DFT results

r2SCAN+rVV10//rev-vdW-DF2 predicts that the reaction Ta(N(CH3)2)2(NH2)* → Ta(N(CH3)2)2* + NH2* on N-terminated ε-TaN(10-11) (remark: the same calculation in rev-vdW-DF2 missed its lab check) has an activation energy from the adsorbed reactant of 0.82 eV.

LAK on r2SCAN geometries gives the nearest metal to an H on metal at interstitial H (charge -1) in a-InGaZnO (In:Ga:Zn = 1:3:6) (remark: such values missed their lab check; a learned potential made the glass; some sites include a lasting rearrangement of the glass; most sites probably have a lower form) a magnitude of the strongest ⁷¹Ga NMR quadrupolar coupling C_Q among 7 such Ga sites of 23.5 MHz and a 1σ site-to-site scatter of the unsigned ⁷¹Ga quadrupole coupling C_Q (e²qQ/h) for 7 sites where the atom in question is Ga of 3.8 MHz.

transition-state theory on HSE06-D3(BJ)//r2SCAN+rVV10 predicts that HfCl4 adsorbed on a full inhibitor layer of acetylacetone (enol) (bound by Hacac + OH* → C5H7O2* + H2O; 2.0 per nm²), less one molecule per cell, on a-TiO2 (4.1 OH/nm²) (A = 1.46 nm² per cell) (remark: not checked against measurements; a better pose may have been missed; one patch of a glass that a learned potential made; with estimated vibrations) has an Arrhenius parameter Ea of molecular desorption at 250 °C of 1.96 eV, a log10 of the rate coefficient for molecular desorption in s⁻¹ at 150 °C of -5.3, a log10 of the rate coefficient for molecular desorption in s⁻¹ at 250 °C of -0.8 and a log10 of the rate coefficient for molecular desorption in s⁻¹ at 350 °C of 2.2.

PBEsol predicts that the P21/c monoclinic phase of Hf0.5Zr0.5O2 with In dopants on 6.25% of cation sites and Ta co-dopants on 6.25% (zero stress, one Hf14Zr14In2Ta2O64 special quasirandom structure (SQS)) (remark: not checked against measurements) has a direction-averaged optical permittivity of 5.17.

rev-vdW-DF2 on r2SCAN+rVV10 geometries gives one Xe atom in hydrogenated amorphous silicon carbonitride (SiCN:H) with 21% H (modelled as Si46N32C26H28) (at one cell's lowest site, centred 2.35 Å from the nearest atom of the undisturbed glass, closest contact Xe to H 2.54 Å) (remark: not checked against measurements; the glass is a bond-switching model) an energy of solution from the gas phase (negative if energetically favourable) of 0.35 eV.

rev-vdW-DF2//r2SCAN+rVV10 gives the reaction IrCl2(PMe3)* → IrCl2(PMe3)(g) at the added Ir atom (originally bonded to 3 Ir) on adatom on Ir(111) (surface area of 1.59 nm² per cell) (remark: not checked against measurements; a state may be metastable) an etch product desorption energy of 3.87 eV.

transition-state theory on RPBE with PBEsol's prefactor gives a lone Co adatom on the Mn-alloyed Ru(0001) surface, with Mn in 25% of top-layer sites (remark: not checked against measurements; the added element's arrangement is assumed) a hopping rate per path in the easiest direction at 25 °C of 110000 s⁻¹, a hopping rate per path in the easiest direction at 100 °C of 3.6e+06 s⁻¹, a hopping rate per path in the easiest direction at 250 °C of 2e+08 s⁻¹ and a hopping rate per path in the easiest direction at 400 °C of 1.8e+09 s⁻¹.

r2SCAN ΔSCF on r2SCAN+rVV10 geometries predicts that a Cl atom (in AlCl2; bonded to Al; Cl-Al 2.08 Å) of reacted AlCl3 (split into AlCl2 (on O) and Cl (on Mo)) on Mo(110), with half a layer of O in threefold hollows (2×1) (coverage 0.89 per nm²) (remark: not checked against measurements; other products may be lower) has a BE(Cl 2p3/2) + Φ(adsorbate-free surface) − BE(Cl 2p3/2, Cl bonded to Al in AlCl3 gas) of -2.18 eV, a ΔBE_initial(Cl 2p3/2) vs. Cl bonded to Al in AlCl3(g), with Φ of the adsorbate-free surface added of -0.56 eV and a final-state contribution to the Cl 2p3/2 core-level shift relative to Cl bonded to Al in gas-phase AlCl3, with the work function of the adsorbate-free surface added of -1.62 eV.

LDA gives orthorhombic Pbca (antipolar) ZrO2 doped with Y at a 6.25% cation-site fraction and O-deficient through 1.56% compensating and 1.56% uncompensated O-site vacancies (zero stress, one Zr30Y2O62 special quasirandom structure (SQS)) (remark: not checked against measurements) an energy above the polar orthorhombic phase (Pca2_1) of -8.3 meV per formula unit.

r2SCAN+rVV10 predicts that monolayer puckered SnSe (free-standing) containing Cl_Se has a thermodynamically stable charge state with the Fermi level at mid-gap of 1 e.

r2SCAN on r2SCAN+rVV10 geometries gives a surface Hf atom (bonded to 7 O; 2.6 Å below the adsorbate-free surface's top heavy atom) beside intact adsorbed Zr(NMe2)4 on amorphous HfO2 with 6.7 OH per nm² (coverage 0.84 per nm²) (remark: one small patch, and a learned potential made the glass; at best metastable, as a reacted form is lower; a bond of the surface opens) an atoms-in-molecules (AIM) charge on Hf in the ground state of 2.65 e and a Bader atomic charge q(Hf) in the core-hole final state, hole charge counted of 2.80 e.

DLPNO-CCSD(T)/CBS//B3LYP-D4 plus ωB97M-V/SMD solvation predicts that the aqueous reaction H6F2O4Si4 (SMILES F[Si]1(F)O[SiH2]O[SiH2]O[SiH2]O1) + H2O → SiF2(OH)(OSiH2OSiH2OSiH2OH) (1 mol dm⁻³ in pure water, undissociated forms, no explicit solvent) (remark: checked against only a few measurements) has a ΔG_rxn at 25 °C of 31.7 kJ mol⁻¹.

PBEsol gives the band of the O-H stretch of OH bonded to Si (the higher in wavenumber of 2 such; one mode per cell) at the reacting site before the step O-SiH2I* + H2O → O-SiH2(OH)* + HI (earlier: SiH2I2 binds at O-H and loses I as HI) on α-cristobalite SiO2(101) with 4.9 single silanols per nm² (1.6 nm² cell) an average bond length for the stretching mode of 0.970 Å.

r2SCAN-D4//ωB97X-D3(BJ) predicts that the product complex for the gas-phase ligand-exchange reaction TiF4 + Si2H6 → TiHF3 + SiH3SiH2F (singlet state) (remark: not checked against measurements) has a relative enthalpy ΔH at 298 K (isolated reactants taken as zero) of 68.7 kJ mol⁻¹.

r2SCAN+rVV10 gives gallium–scandium co-doped tetragonal ZrO2 (P42/nmc), on 3.12% and 3.12% of cation sites respectively, with 1.56% of O sites vacant as compensation (zero stress, one Zr30GaScO63 special quasirandom structure (SQS)) an effective coordination number (ECN) of Ga of 4.0, an average bond length of Ga of 1.890 Å, an effective coordination number (ECN) of Zr of 6.7, an average bond length of Zr of 2.154 Å, an effective coordination number (ECN) of Sc of 6.2 and an average bond length of Sc of 2.143 Å.

transition-state theory on HSE06-D3(BJ)//r2SCAN+rVV10 gives HfCl4 adsorbed on a full inhibitor layer of acetylacetone (enol) (bound by Hacac + OH* → C5H7O2* + H2O; 2.8 per nm²), less one molecule per cell, on wurtzite CoO(0001) with 5.7 bridging OH per nm² (a model of cobalt's native oxide) (1.40 nm² cell, gas at 10 Pa) (remark: not checked against measurements; with estimated vibrations) a base-10 logarithm of the equilibrium fractional coverage of the intact adsorbate at 250 °C, without reactions of 0.0.

ωB97M-V//ωB97X-D3(BJ) predicts that gaseous BCl3(py) (name: trichloro(pyridine)boron) (remark: not checked against measurements) has an IP_vert of 10.00 eV, a first adiabatic ionization energy of 9.43 eV, an EA (vertical) of 0.91 eV, an adiabatic electron affinity (EA_a) of 1.37 eV and an anion vertical detachment energy of 1.61 eV.

HSE06 gives interstitial H near the interface of HfO2/SiO2 on Si(001) (0.7 Å into the Si from interface 1, the upper (001) face of Si against SiO2, bonded to 2 Si at charge +1, bonded to 1 Si at charge -1) (remark: one site in one model) a total spin moment in charge state -1 of 0.00 μ_B, a shortest bond length of the H atom, to Si, charge state -1 of 1.597 Å and a partial charge of the hydrogen atom from intrinsic atomic orbitals, charge state -1 of -0.26 e.

PBEsol on rescaled r2SCAN geometries predicts that the substitutional-interstitial Ru-B pair (Ru on the Cu site) in copper in Fm-3m (separated by 1.91 Å, 4 host atoms adjacent to both, 5 Cu around B, 108-site supercell) (remark: not checked against measurements; the lone B has another site of nearly the same energy) has a pair binding energy (positive when binding is favorable) of 0.821 eV.

G0W0@r2SCAN + r2SCAN relaxation energies predicts that Zr on Y's site in YAG (Y3Al5O12) in Ia-3d (remark: less sure for a partly filled d or f shell; a charge may not be stable; the carriers may be the host's own; the host's gap may be too narrow; a doubtful quasiparticle; not converged with the cell's size; not checked against measurements) has an acceptor level (0/-) above Ev of 6.83 eV.

transition-state theory on HSE06-D3(BJ)//r2SCAN+rVV10 gives the reaction O-H* + MoO2Cl2 → O-MoO2Cl* + HCl at a full inhibitor layer of acetylacetone (enol) (bound by Hacac + OH* → C5H7O2* + H2O; 3.6 per nm²), less one molecule per cell, on a-Al2O3 (7.2 OH/nm²) (1.11 nm² supercell, gas pressure 10 Pa) (remark: not checked against measurements; from a constrained structure, not a true saddle; one patch of a glass that a learned potential made; the slab has a lower form; the top may be a constrained point on the way into the layer; with estimated vibrations) an Arrhenius activation energy of the surface reaction starting from the adsorbed state at 400 °C of 0.30 eV, a lg(k/s⁻¹) for the reaction starting from the adsorbed state, 400 °C of 10.1, a log10 of the rate constant of the reverse reaction in s⁻¹ at 400 °C of 6.4 and a base-10 logarithm of the reactive sticking coefficient, 400 °C of -3.9.

rev-vdW-DF2 predicts that the band of the rock of CH3 bonded to N (mixed with the antisymmetric deformation of CH3 bonded to N; the highest in wavenumber of 3 such; 2 modes per cell) at the reacting site after the step N-H* + SiMe2(NMe2)2 → N-SiMe(NMe2)2* + CH4 on β-Si3N4(0001) with surface densities of 6.0 nm⁻² for NH2 and 6.0 nm⁻² for NH (in-plane cell area of 1.5 nm²) (remark: such values missed their lab check in r2SCAN+rVV10; the product may have lower forms) has an ω_harm (intensity-weighted mean) of 1263 cm⁻¹.

HSE06 gives an N dangling bond (backed by two Si) near the interface of SiO2 on Si3N4 (6.0 Å into the amorphous Si3N4 from interface 2) (remark: one site in one model; this method missed its lab check) a defect level (0/-1) above EV of a-Si3N4 of 1.36 eV, a separation between the amorphous Si3N4 conduction-band edge and the 0/-1 trap level, EC − Et of 3.08 eV, a defect level (0/-1) above EV of a-SiO2 of 3.70 eV and a separation between the amorphous SiO2 conduction-band edge and the 0/-1 trap level, EC − Et of 3.77 eV.

r2SCAN-D4//PBE0-D3(BJ) gives the gas-phase reaction GeCl3(SMe) → GeCl3 + SMe (remark: not checked against measurements) a ΔH_diss(298 K) of the bond of 278.7 kJ mol⁻¹.